Simulation summary

[GGA-PBEsol] a single Co adatom on two layers of pseudomorphic Ru on Cu(111) (remark: not checked against measurements; the adatom is partly embedded, or the surface buckles under it; probably depends on the cell's size; the added element's arrangement is assumed): hopping diffusion barrier in the easiest direction = 0.850 eV, barrier for exchange with a surface atom = 1.391 eV
[r2SCAN+rVV10] a single Nb adatom on Al(111) (remark: this method missed its lab check on barriers; functionals disagree on its spin): hopping diffusion barrier in the easiest direction = 0.149 eV, barrier for exchange with a surface atom = 0.693 eV
[r2SCAN+rVV10] Au adatom on Mo(100) (remark: this method missed its lab check on barriers; the slab's magnetism may be an artefact): hopping diffusion barrier in the easiest direction = 0.515 eV, hopping diffusion barrier in the second easiest direction = 0.528 eV
[r2SCAN+rVV10] a single Ta adatom on Ir(111) under 1.5% of biaxial compression (remark: not checked against measurements): hopping diffusion barrier in the easiest direction = 0.546 eV